WC run on FeNiCu2 (space group I-4m2) finished: density of states N(E) averaged over approximately EF ± 0.2 eV = 0.889 states/eV per atom, mean carrier speed at the Fermi energy = 2.580 10⁵ m/s, electron spin polarization in an energy window around EF = -64.18 %, largest on-site spin moment = 2.765 μB